First-principles data

PBE0-D3(BJ)/SMD//B3LYP-D4 with no outer waters run on the aqueous conversion of [Co(C6H5N3)(H2O)5]³⁺ (octahedral, singlet, ligand bound by 1 ring N, protonated at ring N) to [Co(C6H5N3)(H2O)5]³⁺ (octahedral, quintet, ligand bound by 1 ring N, protonated at ring N), ligand, in any protonation state: benzotriazole (remark: not checked against measurements) finished: standard Gibbs energy change at 25 °C = -11.1 kJ/mol
r²SCAN-D4//ωB97X-D3(BJ) run on gaseous PEt2, name: diethylphosphorus (remark: not checked against measurements) finished: vertical ionization energy = 8.05 eV, adiabatic ionization energy = 7.46 eV, vertical electron affinity = 0.48 eV, adiabatic electron affinity = 0.65 eV, anion vertical detachment energy = 0.70 eV